Compound; Symmetry; Case; Functional; Result
Ag2HgGeSe3Te; Cm; at 1 GPa; HSE12; volume 27.3 Å³ per atom
rhombohedral yttria; #167; -; HSEsol; highest zone-centre vibration of the computed cell 599.2 cm⁻¹